Computed values

DFT-LDA predicts that the (110) surface of Ti8C3N2 (space group C2/m) (5.1 Å film) (remark: doubtful: it includes the strain energy of another functional's geometry) has an E_surf of 2.8 J m⁻².
mBEEF predicts that CoPTe(010) (space group P2_1/c) (film 5.8 angstroms in thickness) (remark: doubtful: it includes the strain energy of another functional's geometry) has an E_surf of 1.0 J m⁻².
HSE06 hybrid DFT gives BiSnIn3(001) (space group C2/m) (film 10.6 angstroms in thickness) (remark: doubtful: it includes the strain energy of another functional's geometry) an E_surf of 0.3 J m⁻².
r²SCAN+D3(BJ)-ATM predicts that VK2Br6(001) (space group C2/m) (film 5.9 angstroms in thickness) has an E_surf of 0.1 J m⁻².
r2SCAN meta-GGA gives the (11-20) surface of NiAu2Sb6 (space group P-31m) (13.6 Å film) an E_surf of 0.6 J m⁻².
rigid-ion Morse (force field) gives Mg2SrO3(100) (space group Immm) (film 8.3 angstroms in thickness) an E_surf of 1.3 J m⁻².
HSE06 hybrid DFT predicts that the (001) surface of RuRh5Al6 (space group Immm) (6.3 Å film) (remark: doubtful: it includes the strain energy of another functional's geometry) has an E_surf of 2.3 J m⁻².
r2SCAN meta-GGA gives ZrScN2(11-20) (space group R-3m) (film 11.2 angstroms in thickness) an E_surf of 3.0 J m⁻².